First-principles data

At the r2SCAN level, an O atom (bonded to 2 In and 2 Zn; 3.10 Å from the defect) at interstitial H (charge -1; as H on metal; nearest metals In at 1.8 Å, In at 1.9 Å, Zn at 2.8 Å, Zn at 3.0 Å and Zn at 3.3 Å) in reduced-density amorphous InGaZnO₄ (ρ = 5.24 g cm⁻³) (remark: not checked against measurements; a learned potential made the glass; usually not the lowest form at this charge; includes a lasting rearrangement of the glass; without the cell's charged background, about 0.2 eV higher per unit of positive charge; with the core hole its sign may differ) shows an initial-state O 1s binding-energy shift (relative to its element's mean in the defect-free film) of -0.02 eV and an initial-state O 1s binding-energy shift (relative to the same atom without the defect) of -0.15 eV.